[HSE06 on r2SCAN geometries] a-InGaO (In:Ga = 3:1), Ga atom (bonded to 6 O; 3.71 Å from the defect) at interstitial H (charge -1; as H on metal; nearest metals In at 1.8 Å, In at 1.9 Å, In at 3.0 Å, In at 3.1 Å and In at 3.1 Å) (remark: such values missed their lab check; a learned potential made the glass; usually not the lowest form at this charge): quadrupole coupling C_Q of ⁷¹Ga = -28.1 MHz
[r2SCAN+rVV10] wurtzite ZnO alloyed with Cd at 8.33% of the cation sites, (0001) film, in-plane biaxial strain -2%, a single quasi-random Zn44Cd4O48 configuration (remark: not checked against measurements): electromechanical coupling kt² = 5.7 %
[r2SCAN+rVV10] InGaZnO4 (amorphous), reaction In-O + H2 → In-H + H-O of one molecule with one In-O bond, one 2.18 Å bond picked as representative, attacked In with 5 O and leaving O with 1 Ga + 1 Zn + 1 In at 114°/126° to the bond (remark: a learned potential made the glass; other bonds change too; reducing the cations instead may be far more favourable): zero-point correction to the reaction energy (from the free gas and the empty glass) = 0.20 eV
[DD-RSH-CAM] GeAsSe (Pnna, no. 52), Si at an interstitial site (remark: a lower state may be missing; a further charge may be stable; this method missed its lab check): lowest stable charge = -2 e